Simulation summary

amorphous In-Ga oxide (In:Ga = 2:1), Ga atom (neighbours O at 1.88, 1.89, 1.91, 1.92 and 2.15 Å; nearest metal Ga at 2.96 Å), defect-free, quenched sample 7 / LAK ΔSCF on r²SCAN geometries (remark: not checked against measurements; a learned potential made the glass) / Ga 2p chemical shift in binding energy, referenced to the average of all Ga sites in the defect-free film -0.44 eV